Simulation summary

Formula; Symmetry; Method; Remark; net magnetic moment μ [μ_B/atom]
Be2SnSiSb4; I-4; DFT (r2SCAN); -; 0.0
Ti2SnO6; Pbcn; DFT (r2SCAN); -; 0.0
hexagonal GaCuHf; P63/mmc, No. 194; r2SCAN+rVV10; -; 0.0
tetragonal In6PtBa; P4/mmm, No. 123; DFT (r2SCAN); -; 0.0
monoclinic Ag6Si2O7; P2/c, No. 13; DFT (r2SCAN); -; 0.0
La3B2N4; Immm; DFT (r2SCAN); -; 0.0
tetragonal Pd2YSi2; I4/mmm, No. 139; DFT (r2SCAN); -; 0.0
orthorhombic BaB4O7; Pmn21, No. 31; hybrid DFT (HSE06); -; 0.0
orthorhombic SnCu2Y2; Cmmm, No. 65; MS2; -; 0.0
tetragonal Mo8W; I4/mmm, No. 139; DFT (r2SCAN); -; 0.0
monoclinic Sr2MnO6H6; P21/c, No. 14; r2SCAN+U; -; 0.0
monoclinic TiSmO3Cl; C2/m, No. 12; hybrid DFT (HSE06); 4f moments left out; 0.0
monoclinic PtCaSr3; Cm, No. 8; DFT (r2SCAN); -; 0.0
tetragonal In2SiTe; I-42d, No. 122; r2SCAN+rVV10; -; 0.0
CuCd2GaSe4; I-42m; DFT (r2SCAN); -; 0.0
tetragonal Cd2CuBS4; I-4, No. 82; DFT (r2SCAN); -; 0.0